Compound	Space group	System	Method	Remark	Result	experimental value
HfSn3S7Se	R3m, no. 160	-	PBEsol	-	atomic volume 23.4 Å3/atom	-
PuCo3	R-3m, no. 166	-	PBEsol	doubtful	net magnetic moment μ 0.42 μ_B/atom	-
BaMnAs2O8	C2/m, no. 12	-	HSE06	-	formation energy from the elements -1.78 eV/atom	-
C4H12CuN2O4	P2_1/c, no. 14	at 0.5 GPa	DD-r2SCANH	-	computed Eg 7.03 eV	-
ScHfGa	P4/nmm, no. 129	on the lattice of ScHfSn	WC	-	computed Eg 0.00 eV	-
zinc-blende InP	F-43m	+2.25% shear strain between [001] and [110]	optB86b-vdW	-	computed Eg 0.39 eV	unstrained InP (cubic (-43m), F-43m): band gap 1.35 eV
IrFeZn6	Pmm2, no. 25	-	PBEsol	not the ground state	K0 139 GPa	-
Sc3AlSe3S3	R3, no. 146	-	HSE06	-	computed Eg 2.12 eV	-